r2SCAN+rVV10 gives hydroxylated α-Al2O3(1-102), with 4.1 terminal OH and 4.1 bridging OH per nm², after adsorbing 3.3 HF per nm² (1.22 nm² cell) (remark: from a provisional projection; the starting surface has a lower form) a mean ICOHP for H-O pairs where the added H binds to 1 O of -9.01 eV and a mean ICOBI per H–O bond, added H with 1 O neighbours of 0.72.